Computed values

Calculations on GaMn2Si (No. 123) with LDA+SOC yield a density of electronic states g(E) within roughly 0.2 eV on either side of the Fermi level of 0.749 states/eV per atom, a maximum atom-resolved spin moment of 1.833 μB and a highest atom-resolved orbital moment mL in absolute value of 0.028 μB.
With BEEF-vdW, we obtain for NiCo2Si3 (No. 12) a density of electronic states g(E) within roughly 0.2 eV on either side of the Fermi level of 0.610 states/eV per atom.
Calculations on Tl3Pd2 (No. 164) with optB88-vdW yield a density of electronic states g(E) within roughly 0.2 eV on either side of the Fermi level of 0.327 states/eV per atom.
Calculations on AlPN2 (No. 115) with TPSS yield a density of electronic states g(E) within roughly 0.2 eV on either side of the Fermi level of 0.235 states/eV per atom and an average band velocity magnitude at EF of 8.337 10⁵ m/s.
Calculations on LaInSi (Pmmm) with r2SCAN+D3(BJ) yield a density of electronic states g(E) within roughly 0.2 eV on either side of the Fermi level of 0.347 states/eV per atom.
Calculations on W2Mo2Ir3Pt (Cmm2) with OFR2 yield a density of electronic states g(E) within roughly 0.2 eV on either side of the Fermi level of 0.530 states/eV per atom.
With HSE06, we obtain for Ru2TbB2 (No. 139) a density of electronic states g(E) within roughly 0.2 eV on either side of the Fermi level of 0.239 states/eV per atom, a spin polarization near the Fermi level of 9.27 % and a maximum atom-resolved spin moment of 6.047 μB.
Calculations on Au4HfSc (No. 123) with LDA+SOC yield a density of electronic states g(E) within roughly 0.2 eV on either side of the Fermi level of 0.297 states/eV per atom.